DFT results

## Ge–O scission by 2 HF(aq) in the Ge(OH)₃-OGe(OH)₃ cluster representing GeO₂, with 3 extra water molecules treated explicitly, 1 mol L⁻¹ preassembled etchant, via an associative pathway
ωB97M-V/SMD//B3LYP-D4 results
remark: this method missed its lab check
G(reactant complex) − G(separated reactants) at 25 °C: 19.5 kJ/mol
ΔG_TS1 vs. isolated reactants (Ge–F bond making plus 2 H transfers, T = 25 °C): 35.3 kJ/mol
Gibbs free energy of the first intermediate (adduct) relative to the separated reactants at 25 °C: 15.9 kJ/mol
G_rel of intermediate 2 (adduct, 25 °C, reference: reactants at infinite separation): 15.0 kJ/mol
TS3 free energy vs. free reactants (Ge-O bond rupture, 25 °C): 26.2 kJ/mol
relative Gibbs energy of the post-reaction complex (25 °C, separated reactants as zero): -2.0 kJ/mol

## aqueous cleavage of the Zn-O bond of Zn(OH)(H2O)2-OGa(OH)2(H2O) (a cluster model of an oxide of In, Ga, Zn or Sn, such as IGZO or ITO) by F⁻, 1 M etchant, 3 more waters treated explicitly, bond from the metal to the incoming group forms first
ωB97M-V/C-PCM//B3LYP-D4 results
remark: this method missed its lab check; includes the metal's uptake of water; the metal may hold too few waters; forms with a further bridge, which can be much lower, were left out
G(reactant complex) − G(separated reactants) at 25 °C: -2.5 kJ/mol
Gibbs free energy of the first transition state (Zn-F bond formation) relative to the separated reactants at 25 °C: 15.1 kJ/mol
ΔG(separated reactants → intermediate) at 25 °C, with the bond still intact and a new ligand other than water on the metal: -16.5 kJ/mol
G_rel(TS2) at 25 °C (Zn–O bond rupture, isolated reactants = 0): 10.2 kJ/mol
relative Gibbs energy of the post-reaction complex (25 °C, separated reactants as zero): -2.8 kJ/mol

## wet-etch step in which H₂SO₄ in water breaks the Ta-O bond of the Ta₂O₅ cluster model TaO(OH)₂-OTaO(OH)₂, 3 additional explicit water molecules, 1 M preassociated etchant, incoming ligand binds to the metal first
ωB97M-V/C-PCM//B3LYP-D4 results
remark: this method missed its lab check; includes the metal's uptake of water; the metal may hold too few waters; forms with a further bridge, which can be much lower, were left out
G(reactant complex) − G(separated reactants) at 25 °C: -122.7 kJ/mol
ΔG‡(TS1) vs. separated reactants (Ta–O formation + H transfer, 25 °C): -141.9 kJ/mol
Gibbs free energy of the first intermediate (bond intact, new non-water ligand on the metal) relative to the separated reactants at 25 °C: -196.0 kJ/mol
free energy of the hydrogen-transfer transition state TS2 with respect to the isolated reactants at 25 °C: -157.8 kJ/mol
ΔG of the second intermediate vs. separated reactants (bond intact, new ligand other than H2O on the metal, 25 °C): -164.5 kJ/mol
free energy of intermediate 3 with respect to the isolated reactants at 25 °C (bond not yet cleaved, metal bearing a new group other than water): -120.2 kJ/mol

## breaking of the silicon-hydrogen bond in Si(GeH₃)₂(SiH₃)-H (a molecular model of SiGe) by the F⁻ ion in water, 3 extra explicit H2O, [etchant] = 1 M, associative pathway
ωB97M-V/C-PCM//B3LYP-D4 results
remark: this method missed its lab check
G(reactant complex) − G(separated reactants) at 25 °C: 46.7 kJ/mol
Gibbs free energy of the first transition state (Si-F bond formation) relative to the separated reactants at 25 °C: 48.0 kJ/mol
Gibbs free energy of the intermediate (adduct) relative to the separated reactants at 25 °C: 41.7 kJ/mol
ΔG(TS2, Si–H cleavage + H transfer) vs. separated reactants at 25 °C: 128.6 kJ/mol
relative Gibbs energy of the post-reaction complex (25 °C, separated reactants as zero): -18.6 kJ/mol